First-principles data

r2SCAN predicts that CsSc₃Th₂S₆ in P3̄m1, No. 164 has a volume per atom of 22 Å³ per atom.

r2SCAN predicts that AgBiO₂ in R3̄m, No. 166 has a volume per atom of 18 Å³ per atom.